Calculated properties

## one H atom filling a single Al vacancy 4.2 Å beneath the Al/Ru-terminated (110) facet of RuAl, H at the vacancy edge, cost of creating the vacancy included
RPBE on rescaled rev-vdW-DF2 geometries results
remark: the same calculation in rev-vdW-DF2 missed its lab check on pure metals
substitution energy (H taken from gaseous ½ H2, Al returned to solid Al): 3.90 eV

## amorphous Ga2O3, Ga atom (bonded to 5 O; 3.48 Å from the defect) at an O vacancy with one H 2.5 Å away (charge -1; as H on metal; the missing O was bonded to 3 Ga; the metals nearest to the vacant site are Ga at 1.1 Å, Ga at 1.6 Å, Ga at 2.5 Å, Ga at 3.1 Å and Ga at 3.4 Å)
r2SCAN results
remark: not checked against measurements; a learned potential made the glass; metals trap two of the electrons; without the cell's charged background, about 0.2 eV higher per unit of positive charge; with the core hole its sign may differ
initial-state Ga 1s binding-energy shift (relative to its element's mean in the defect-free film): -0.17 eV
initial-state Ga 1s binding-energy shift (relative to the same atom without the defect): 0.07 eV

## perovskite BaTiO₃ with 2 Na substituting for Ba and 1 O vacancy per 8 formula units, lowest-energy configuration found, zero stress, space group Pm
DD-PBE0 on r2SCAN+rVV10 geometries results
remark: not checked against measurements
calculated band gap: 3.62 eV

## cyclo-CCHCHCHCH_ads at the Rh(100) surface
optB88-vdW//rev-vdW-DF2 results
remark: the same calculation in rev-vdW-DF2 missed its lab check
formation energy (against CH4(g) and H2(g)): 4.57 eV

## clean Pt(111) single-crystal surface, ordered monolayer of the phosphonic acid C6H6F9O3P (R-PO(OH)2 → RPO3H* + ½ H2, R = 1H,1H,2H,2H-perfluorohexyl)
r2SCAN+rVV10 on rev-vdW-DF2 geometries results
remark: this kind of calculation missed its lab check
packing density with the lowest energy per molecule (out of 2.5, 3 and 3.75): 3.00 molecules/nm²

## hexagonal lanthanum oxide, C atom occupying an O lattice site (C_O), μ_tot(q = +5) = 1 μB, μ_tot(q = +4) = 0 μB, q = +5 in a metastable atomic configuration
r2SCAN results
remark: it has rearranged away from the named sites; one charge is never the lowest (negative U); an unsure charge correction; one charge would lose its carrier to a band
mass-weighted displacement ΔQ between the charge states (+5/+4): 3.23 amu^½ Å
largest displacement of an atom between the charge states (+5/+4): 0.20 Å

## amorphous In-Ga oxide (In:Ga = 1:1), O atom (bonded to 1 In and 2 Ga at 1.85 to 2.14 Å), defect-free, quenched sample 5
r2SCAN results
remark: such values missed their lab check; a learned potential made the glass
quadrupole coupling C_Q of ¹⁷O: -5.60 MHz
field-gradient asymmetry η: 0.85

## SiO₂(101) (α-cristobalite, single SiOH: 4.9 nm⁻²), Ga atom (in C2H7GaN; bonded to N and C, and to 2 O of the surface) of the adsorbed product of the step O-GaEt2* + NH3 → O-GaEt(NH2)* + C2H6 (earlier: GaEt3 binds at O-H and loses Et as C2H6), surface coverage 0.61 nm⁻²
r2SCAN+rVV10 results
remark: the product may have lower forms
bond length Ga-N: 1.90 Å
bond length Ga-C: 1.95 Å
shortest bond length Ga-O (to the surface): 1.85 Å
longest bond length Ga-O (to the surface): 2.14 Å
height above the adsorbate-free surface's top heavy atom: 0.9 Å

## Si(111) with CH₃ chemisorbed on all top-layer Si atoms, one per atom, C atom (in C2H4; bonded to 2 H and C, and to C of the surface) of reacted C2H4 (turned into C3H7 (with CH3 from the slab, on Si)), surface coverage 0.87 nm⁻²
PBEsol ΔSCF on r2SCAN+rVV10 geometries results
remark: other products may be lower
core-level C 1s binding energy (from the vacuum level of the adsorbate-free surface, calibrated to one measured line): 288.97 eV

## CH₃CH(CH₃)OH* → CH₃CH(CH₃)O* + H* on ethylbenzene-precovered Mo(110) (1.7 molecules/nm²), 1.75 nm² cell, PhEt: ethylbenzene
RPBE//rev-vdW-DF2 results
remark: the search may have missed a lower arrangement of the layer; any barrier to entering the layer is left out
energy of the transition state relative to the gas-phase reactant: 0.63 eV

## amorphous In-Ga-Zn-O (In:Ga:Zn = 10:1:1), O atom (bonded to 3 In and 1 Zn at 2.13 to 2.27 Å), quenched sample no. 6, free of defects
HSE06 on r2SCAN geometries results
remark: such values missed their lab check; a learned potential made the glass
quadrupole coupling C_Q of ¹⁷O: 3.04 MHz

## bimolecular gas-phase exchange Ti(CH₃)₂Cl₂ + Al(CH₃)₃ → Ti(CH₃)₃Cl + Al(CH₃)₂Cl
ωB97X-D3(BJ) results
Ti-C distance (new bond in the first product): 2.04 Å
Ti-C Mayer bond order (new bond in the first product): 1.13
Hirshfeld charge on the Ti in the first product: 0.52 e
Al-Cl distance (new bond in the second product): 2.11 Å
Al-Cl Mayer bond order (new bond in the second product): 1.14
Hirshfeld charge on the Al in the second product: 0.58 e

## bare C54-phase TiSi₂(001), C atom (bonded to 3 H and N; one of 8 alike) of intact adsorbed Ti(NMe2)4, surface coverage 0.64 nm⁻²
PBEsol ΔSCF on r2SCAN+rVV10 geometries results
remark: not checked against measurements; the thin slab distorts; the surface is metastable, as it has a lower form; partly dissociated, with a bond stretched by over 18%
core-level C 1s binding-energy shift (relative to C bonded to 3 H and N in gaseous Ti(NMe2)4, a mean over 8 such atoms, after adding the adsorbate-free surface's work function): -1.53 eV

## the transition state of the gas-phase abstraction Ru(EtCp)(dmpd) + F → Ru(CH3C(CH2)CHC(CH2)CH2)(EtCp) + HF, doublet path; dmpd: 2,4-dimethylpentadienyl
ωB97X-D3(BJ) results
C-H distance (breaking bond): 1.31 Å
C-H Mayer bond order (breaking bond): 0.57
F-H distance (forming bond): 1.24 Å
F-H Mayer bond order (forming bond): 0.38

## orthorhombic (Pca2_1) Hf₀.₅Zr₀.₅O₂(001) ferroelectric capacitor with Ti-terminated TiN(111) electrodes at zero bias, 8 cation planes thick, ordered alloy, rock-salt TiN strained to fit the film, abrupt single-domain model, polarization counted from cubic fluorite, with 1 O removed for each outermost cation at its top interface, at the top electrode
RPBE on r2SCAN+rVV10 geometries results
remark: the same calculation in r2SCAN+rVV10 missed its lab check; a band edge is near the Fermi level in r2SCAN+rVV10, so carriers may spill into the film; electrons in the film probably pin an interface's barrier; includes any change in the interface's bonding
change in the electron barrier on polarization switching (pointing away from the electrode minus toward it): 0.90 eV

## bare GaN(101̄0), reaction C3H8(g) → CH(CH3)2* + H* (dissociative adsorption; CH(CH3)2 goes to the Ga atom and H to the N atom) at two top atoms that face each other across a trough (bare Ga and bare N), surface cell area 1.32 nm²
transition-state theory on rev-vdW-DF2//r2SCAN+rVV10 results
remark: r2SCAN+rVV10 missed its lab check on barriers
log10 of the rate of crossing the barrier in s⁻¹ (from the gas at 1 Torr, per free site, 700 °C): -0.3
log10 of the rate of crossing the barrier in s⁻¹ (from the gas at 1 Torr, per free site, 900 °C): 0.2
log10 of the rate of crossing the barrier in s⁻¹ (from the gas at 1 Torr, per free site, 1100 °C): 0.5
log10 of the rate constant of crossing the barrier in s⁻¹ (from the adsorbed state, 700 °C): 8.6
log10 of the rate constant of crossing the barrier in s⁻¹ (from the adsorbed state, 900 °C): 9.2
log10 of the rate constant of crossing the barrier in s⁻¹ (from the adsorbed state, 1100 °C): 9.6